First-principles data

## Gd,Si-codoped polar orthorhombic (Pca2_1) Hf₀.₅Zr₀.₅O₂ with Gd on 12.5% and Si on 6.25% of the cation sites and compensating vacancies on 3.12% of the O sites, stress-free, one quasi-random Hf13Zr13Gd4Si2O62 cell
r2SCAN+rVV10 results
remark: a more distorted form of the stress-free polar phase is lower
mean Born dynamical charge of Gd: 4.04 e
mean Born dynamical charge of Hf: 5.16 e
mean Born dynamical charge of Zr: 5.27 e
mean Born dynamical charge of Si: 3.88 e
mean Born dynamical charge of O: -2.57 e